Calculated properties

Formula; Symmetry; System; Method; Remark; Result
tetragonal KBrF₄; I4/mcm; cesium substitutional on potassium, 1 in 4; SevenNet-0+D3(BJ) (machine-learned potential); doubtful: it relaxed to a cell whose proportions differ from the given one's by over 8%; substitution energy 0.10 eV
monoclinic intermetallic Ag₂Al; C2/m; (100) face, 19.8 Å film; OFR2; -; density of states within about 0.2 eV of the Fermi level 0.285 states/eV per atom